formula; case; theory; remark; result
amorphous SiO2 with a surface OH concentration of 4.1 per nm²; "reaction O-Si(OMe)3* + H2O → O-Si(OH)(OMe)2* + MeOH (co-reactant's ligand exchange; following O-H* + Si(OMe)4 → O-Si(OMe)3* + MeOH; the grafted Si is bonded to one O of the surface), 1.45 nm² cell"; transition-state theory on ωB97M-V//r2SCAN+rVV10; "r2SCAN+rVV10 missed its lab check on barriers; a higher saddle may lie on the way; one patch of a glass that a learned potential made"; "log rate (base 10, s⁻¹ per free site) with the gas at 1 Torr as the initial state, at 100 °C -8.1; log rate (base 10, s⁻¹ per free site) with the gas at 1 Torr as the initial state, at 200 °C -6.2; log rate (base 10, s⁻¹ per free site) with the gas at 1 Torr as the initial state, at 300 °C -5.0; log rate (base 10, s⁻¹ per free site) with the gas at 1 Torr as the initial state, at 400 °C -4.1; log₁₀ of the first-order rate constant for reaction from the adsorbed state, in s⁻¹, at 100 °C -3.2; log₁₀ of the first-order rate constant for reaction from the adsorbed state, in s⁻¹, at 200 °C -0.2"
AlH3(N(CH3)3) on Mo(110) with an Cl precoverage of 8.0 nm⁻²; 1.12 nm² cell; RPBE//rev-vdW-DF2; "the same calculation in rev-vdW-DF2 missed its lab check on clean surfaces; the layer rearranges into a higher form than its reference, and a lower one may exist; it may split as it lands; an adsorbed state may be short-lived"; adsorption energy difference from the bare surface (positive if weaker) 2.28 eV